Calculated properties

## •Si≡C_3 centre near the polar-face 4H-SiC/SiO₂ interface, 0.8 Å into the 4H-SiC from interface 1, the Si face, (0001), of 4H-SiC against SiO2, total charge 0, reaction: Si• + H2S → Si-SH + H
RPBE results
remark: one path at one site in one model; more than one step, with one saddle converged; not checked against measurements
apparent reaction barrier measured from the isolated neutral dangling bond and gaseous H₂S: 3.28 eV